formula & symmetry & case & method & remark & result \\
\hline
SSeSn & Cm & -1% biaxial strain in the (001) plane & PBE+D3(BJ) & - & reciprocal of the direction-averaged inverse hole effective mass 0.418 mₑ; E_strained − E_unstrained 1.198 meV per atom; mean in-plane normal stress in the tension-positive convention -0.782 GPa \\
HfKLaO6Ti & F-43m & - & r²SCAN & doubtful & reciprocal of the direction-averaged inverse hole effective mass 1.311 mₑ \\